DFT-r2SCAN run on intermetallic UCo3 (space group No. 166) finished: volume per atom = 13.8 Å^3/atom